Simulation summary

## WC-type TaC (space group P-6m2), +3.38% shear strain between [11-20] and [1-100]
r2SCAN results
remark: without LO-TO splitting
highest zone-center phonon frequency: 504 cm-1

## Ca2HgZn3O6 (space group #156)
HSE06 results
computed band gap: 1.34 eV